First-principles data

Crystal  Symmetry  Case  observed  Functional  Remark  Result
Nb$_{8}$Au  I4/mmm, no. 139  -  -  SevenNet-0 (machine-learned potential)  -  average volume per atom 18.3 A^3/atom
4H-tin disulfide  -  -  -  DFT-r2SCAN  -  median optical transition energy 5.976 eV
C14H16Cu2N8S4  P-1  -  -  rVV10  -  lowest Γ-point phonon frequency excluding acoustic modes (imaginary reported as negative) 51.67 cm⁻¹
MnNi$_{2}$Al$_{3}$  P4/mmm, no. 123  -  -  DFT-PBEsol  not the ground state  average volume per atom 12.0 A^3/atom
CdSiP2  I-42d  -  a = 5.678, c = 10.423 Å (tetragonal), density 4 g/cm³ (chalcopyrite)  DFT-HSE06  -  a 5.694 Å; length of lattice vector c 10.49 Å; mass density 3.956 g/cm3; average nearest-neighbor distance 2.333 Å; smallest first-neighbour distance of cadmium 2.568 Å; longest Cd bond length in the first coordination shell 2.568 Å
C$_{4}$H$_{10}$N$_{2}$S$_{4}$  P2$_{1}$/c, no. 14  at p = 8 GPa  -  PET-OMAD-S+D3(BJ) (machine-learned potential)  without LO-TO splitting  ω$_{max}$(Γ) 3206 cm⁻¹
AuAg  P4/nmm, no. 129  -  -  DFT-HSE06  doubtful  mean carrier speed at the Fermi energy 11.60 10⁵ m/s
Sc$_{3}$FeGa$_{3}$Ge$_{2}$  P-62m, no. 189  -2% (10-10) biaxial strain  -  SevenNet-l3i5 (machine-learned potential)  -  strain energy 5.889 meV per atom; avg. in-plane stress (+ = tension) -2.784 GPa
HfSn2SSe5  P3m1  -  -  HSE06+D3  -  average volume per atom 25.9 A^3/atom
AgScS2  P3m1  -  -  DFT-PBEsol  -  C$_{13}$ 64.84 GPa; C$_{33}$ 126.0 GPa; C$_{44}$ 13.86 GPa; Poisson's ratio (Hill) 0.376; isotropic aggregate V$_{P}$ 4.924 km s⁻¹; transverse sound velocity v$_{t}$ of the polycrystalline aggregate 2.196 km s⁻¹
Zr$_{6}$AlCrO$_{2}$  Amm2, no. 38  -  -  DFT-PBEsol  -  electronic density of states near the Fermi level (within about 0.2 eV) 0.740 states/eV per atom
ordered Si$_{0.5}$Ge$_{0.5}$  Pnnm, no. 58  in the SiSn lattice  Si0.5Ge0.5 (alloy, amorphous): optical gap 1.43 eV (film, hydrogenated a-Si,Ge:H, about 50 at.% Ge, magnetron sputtered, Tauc plot)  WC  -  computed E$_{g}$ 0.00 eV
Na$_{2}$LiFeH$_{6}$  Fm-3m, no. 225  -  -  PET-OMat-S (machine-learned potential)  -  Voigt–Reuss–Hill shear modulus 26.45 GPa; modulus of elasticity (Hill average) 65.04 GPa; C$_{11}$ 68.07 GPa; C$_{12}$ 26.08 GPa; C$_{44}$ 30.87 GPa; Poisson's ratio (Hill) 0.230
TiMnCo$_{4}$  F-43m, no. 216  -1.5% (001) biaxial strain  -  DFT-PBEsol  -  strain energy 5.003 meV per atom; avg. in-plane stress (+ = tension) -4.774 GPa
Ti$_{3}$Cu$_{4}$SiGe  P-62m, no. 189  -  -  DFT-PBEsol  -  electronic density of states near the Fermi level (within about 0.4 eV) 0.528 states/eV per atom; energy difference ΔE with respect to the P-6 ordered configuration 1.082 meV per atom
TlYbSe$_{2}$  P6$_{3}$/mmc, no. 194  -  -  DFT-HSE06  doubtful: two programs disagree under PBEsol; 4f levels left out  computed E$_{g}$ 1.50 eV